Simulation summary

diamond cubic silicon, molybdenum substitutional, charge -1, 1 unpaired electron, no free-carrier scattering, 1e20 defects/cm³, 300 K, relaxation-time approximation / HSE06 (partly with r2SCAN force constants) + T-matrix and Boltzmann transport (remark: the same calculation in r2SCAN missed its lab check on dopants that give free carriers; leaves out scattering by the defect's spin or reorientation; from a small supercell, whose images affect the defect strongly; the force constants are rough) / phonon frequency at 50% thermal conductivity accumulation: 1.5 THz / Λph at 50% cumulative κph: 1300 nm
MgO (space group Fm-3m), Ti on Mg's site, charge +1, 1 unpaired electron, no free-carrier scattering, 1e20 defects/cm³, 300 K, relaxation-time approximation / r2SCAN + T-matrix and Boltzmann transport (remark: this method missed its lab check on dopants that give free carriers; the defect's scattering is probably a little low; leaves out scattering by the defect's spin or reorientation) / phonon frequency at 50% thermal conductivity accumulation: 6.2 THz / Λph at 50% cumulative κph: 37 nm
cubic indium(III) oxide, arsenic at the oxygen position, charge +3, As relaxed off the site, like an interstitial beside a vacancy, no free-carrier scattering, 1e20 defects/cm³, 300 K, relaxation-time approximation / HSE06 (partly with r2SCAN force constants) + T-matrix and Boltzmann transport (remark: the same calculation in r2SCAN missed its lab check on dopants that give free carriers; the defect's scattering is probably a little low) / phonon frequency at 50% thermal conductivity accumulation: 1.2 THz / Λph at 50% cumulative κph: 140 nm
zinc-blende gallium(III) arsenide, manganese interstitial, charge +2, 5 unpaired electrons, no free-carrier scattering, 1e20 defects/cm³, 300 K, relaxation-time approximation / HSE06 (partly with r2SCAN force constants) + T-matrix and Boltzmann transport (remark: the same calculation in r2SCAN missed its lab check on dopants that give free carriers; the defect's scattering is probably a little low; leaves out scattering by the defect's spin or reorientation) / phonon frequency at 50% thermal conductivity accumulation: 1.5 THz / Λph at 50% cumulative κph: 300 nm
3C-silicon carbide, yttrium at the silicon position, neutral, 1 unpaired electron, 1e20 defects/cm³, 300 K, relaxation-time approximation / r2SCAN + T-matrix and Boltzmann transport (remark: this method missed its lab check; leaves out scattering by the defect's spin or reorientation; may not be converged in the phonon mesh) / phonon frequency at 50% thermal conductivity accumulation: 2.1 THz / Λph at 50% cumulative κph: 1100 nm